DFT results

With r²SCAN+rVV10, we obtain for a free-standing (111) slab of monoclinic (P21/c) ZrO2 with 5 cation layers (1-by-2 cell, both faces clean) (remark: not checked against measurements) an ECN of cation layer 1 from each surface, averaged over the two sides of 5.5, an ECN of cation layer 2 from each surface, averaged over the two sides of 6.7 and an ECN of cation layer 3 from each surface, averaged over the two sides of 6.7.
Calculations on a free-standing (001) film of 6 cation layers cut from polar orthorhombic (Pca21) Hf0.5Zr0.5O2 (polar axis c, Hf and Zr in alternate planes, with 1 H2O taken up on each face and 1 × (H⁺ taken off on the positive face and H⁺ added on the negative face) per 26 Å² cell) with r²SCAN+rVV10 (remark: not checked against measurements) yield a CN_eff (cation layer 1 from the polarization's positive face) of 5.5, a CN_eff (cation layer 2 from the polarization's positive face) of 6.8, a CN_eff (cation layer 3 from the polarization's positive face) of 6.8, a CN_eff (cation layer 4 from the polarization's positive face) of 6.8, a CN_eff (cation layer 5 from the polarization's positive face) of 6.7 and a CN_eff (cation layer 6 from the polarization's positive face) of 6.3.
With r²SCAN+rVV10, we obtain for an isolated TiO2(110) slab of 4 cation planes built from the α-PbO2-like Pbcn phase (Miller indices referred to a 4.5 × 5.5 × 4.9 Å cell, clean surface) (remark: not checked against measurements) an ECN of cation layer 1 from each surface, averaged over the two sides of 5.1 and an ECN of cation layer 2 from each surface, averaged over the two sides of 5.7.
With r²SCAN+rVV10, we obtain for a free-standing (100) slab of nonpolar orthorhombic (Pbcn) HfO2 with 6 cation layers (hkl for a 4.9 × 5.7 × 5.2 Å cell, ε_biax = -1.5%, bare) (remark: not checked against measurements) an ECN of cation layer 1 from each surface, averaged over the two sides of 4.7, an ECN of cation layer 2 from each surface, averaged over the two sides of 5.9 and an ECN of cation layer 3 from each surface, averaged over the two sides of 5.9.
Calculations on a freestanding 6-cation-layer (001) slab cleaved from bulk C2/m β-Ga2O3 (planes indexed in a 12.2 × 3.0 × 5.8 Å lattice, (2×1) surface mesh, loading of 2 H2O/37 Å² on each face) with r²SCAN+rVV10 (remark: not checked against measurements) yield an ECN of cation layer 1 from each surface, averaged over the two sides of 4.9, an ECN of cation layer 2 from each surface, averaged over the two sides of 4.9 and an ECN of cation layer 3 from each surface, averaged over the two sides of 4.9.